1. Co4Pt3Sn [P-4m2, tetragonal]: r²SCAN highest magnetic moment on any atom 2.13 μB, magnetization 0.85 T, magnitude of the spin polarisation of the Fermi-level density of states 62 %, min(E_non-FM) − EFM 22 meV per magnetic atom
2. hollandite KO8V4: r²SCAN highest magnetic moment on any atom 0.99 μB, magnetization 0.41 T, magnitude of the spin polarisation of the Fermi-level density of states 100 %, min(E_non-FM) − EFM 16 meV per magnetic atom
3. cesium titanium trichloride [Imm2, orthorhombic]: r2SCAN+rVV10 highest magnetic moment on any atom 1.40 μB, magnetization 0.00 T, min(E_non-FM) − EFM -98 meV per magnetic atom
4. F6MnPb [R-3m, rhombohedral]: r2SCAN+U highest magnetic moment on any atom 2.49 μB, magnetization 0.00 T, min(E_non-FM) − EFM -1.2 meV per magnetic atom
5. Fe2LiNaO4 [Imma, orthorhombic]: r2SCAN+U (remark: the magnetic order is undecided) highest magnetic moment on any atom 4.02 μB, magnetization 1.48 T, min(E_non-FM) − EFM 0.0 meV per magnetic atom
6. Fe2H6N2S3 [R32, rhombohedral]: r²SCAN highest magnetic moment on any atom 3.34 μB, magnetization 0.00 T, min(E_non-FM) − EFM -542 meV per magnetic atom
7. Cl2F2V [I4/mmm, tetragonal]: r2SCAN+rVV10 highest magnetic moment on any atom 0.89 μB, magnetization 0.00 T, min(E_non-FM) − EFM -39 meV per magnetic atom
8. uranium nitride chloride [R-3m, rhombohedral]: r2SCAN+rVV10 (remark: the magnetic order is undecided) highest magnetic moment on any atom 1.58 μB, magnetization 0.39 T, min(E_non-FM) − EFM 0.0 meV per magnetic atom
9. K2O2Rh [Immm, orthorhombic]: r2SCAN+rVV10 (remark: the magnetic order is undecided) highest magnetic moment on any atom 0.55 μB, magnetization 0.15 T, magnitude of the spin polarisation of the Fermi-level density of states 100 %, min(E_non-FM) − EFM 1 meV per magnetic atom
10. AuFGd2O3 [P3m1, trigonal]: r²SCAN highest magnetic moment on any atom 6.88 μB, magnetization 0.00 T, min(E_non-FM) − EFM -2 meV per magnetic atom
11. Nb2VPt [Ama2]: GGA-PBE highest magnetic moment on any atom 0.41 μB, magnetization 0.08 T, magnitude of the spin polarisation of the Fermi-level density of states 29 %, min(E_non-FM) − EFM 0.0 meV per magnetic atom
12. Cl7CsNb2 [Fdd2, orthorhombic]: r2SCAN+rVV10 highest magnetic moment on any atom 0.70 μB, magnetization 0.00 T, min(E_non-FM) − EFM -3 meV per magnetic atom
13. YNiMnO4 [P21]: r2SCAN+U+rVV10 highest magnetic moment on any atom 3.28 μB, magnetization 0.31 T, min(E_non-FM) − EFM -12 meV per magnetic atom
14. TlMn3O6 [C2/m]: r2SCAN+rVV10 highest magnetic moment on any atom 3.22 μB, magnetization 0.00 T, min(E_non-FM) − EFM -90 meV per magnetic atom
15. CaLa2MnO6 [P2_1/c, monoclinic]: GGA-PBE highest magnetic moment on any atom 2.43 μB, magnetization 0.00 T, min(E_non-FM) − EFM -3 meV per magnetic atom
16. INa2Ni2O4 [C2/m, monoclinic]: r²SCAN (remark: the magnetic order is undecided) highest magnetic moment on any atom 0.82 μB, magnetization 0.09 T, min(E_non-FM) − EFM 0.0 meV per magnetic atom
17. F6LiPd2 [P4_2nm, tetragonal]: r²SCAN highest magnetic moment on any atom 1.29 μB, magnetization 0.00 T, min(E_non-FM) − EFM -39.4 meV per magnetic atom
18. F8V3 [C2/m, monoclinic]: r2SCAN+U (remark: the magnetic order is undecided) highest magnetic moment on any atom 2.05 μB, magnetization 0.58 T, min(E_non-FM) − EFM 0.0 meV per magnetic atom
19. La2Bi [I4/mmm]: r²SCAN highest magnetic moment on any atom 0.28 μB, magnetization 0.11 T, magnitude of the spin polarisation of the Fermi-level density of states 14 %
20. SrMnIrO6 [P-31c]: r²SCAN highest magnetic moment on any atom 2.41 μB, magnetization 0.00 T
21. V2SiO4 [Fd-3m]: r2SCAN+U highest magnetic moment on any atom 2.14 μB, magnetization 0.00 T, min(E_non-FM) − EFM -349.8 meV per magnetic atom
22. CsF3V [R-3m, rhombohedral]: r2SCAN+U highest magnetic moment on any atom 2.31 μB, magnetization 0.00 T, min(E_non-FM) − EFM -54 meV per magnetic atom
23. BaCaO6Tc2 [Pmc2_1, orthorhombic]: r²SCAN highest magnetic moment on any atom 1.46 μB, magnetization 0.00 T, min(E_non-FM) − EFM -317 meV per magnetic atom
24. Cu3Mn4O12Yb [Im-3, cubic]: r²SCAN (remark: the magnetic order is undecided) highest magnetic moment on any atom 2.64 μB, magnetization 0.56 T, magnitude of the spin polarisation of the Fermi-level density of states 100 %